CaAl2SiO6 (space group Cc), Ge substituting for Al (4-fold site), 1 in 8; DFT (r2SCAN); theoretical maximum bandgap in the neighbourhood of the Fermi energy: 3.057 eV; theoretical energy gap between occupied and unoccupied states: 1.189 eV
MnIrCoGe (space group F-43m); hybrid DFT (HSE06); density of states within about 0.4 eV of the Fermi energy: 0.248 states/eV per atom; DOS spin polarization near E$_{F}$: 35.90 %; arithmetic mean of the Voigt and Reuss shear moduli: 76.45 GPa; aggregate Young's modulus Y (VRH): 201.1 GPa; elastic stiffness coefficient c$_{11}$: 243.1 GPa; elastic stiffness coefficient c$_{12}$: 151.1 GPa
Sr$_{2}$CuAsO (space group P2$_{1}$/m); hybrid DFT (HSE06); mean Sr–neighbor distance (2 nearest neighbors): 2.613 Å
V$_{4}$GaC$_{3}$ (space group P6$_{3}$/mmc), S-on-C substitution (S$_{C}$) (site 1 of 2), 5.56% S doping; r²SCAN+rVV10; density of states within about 0.4 eV of the Fermi energy: 0.454 states/eV per atom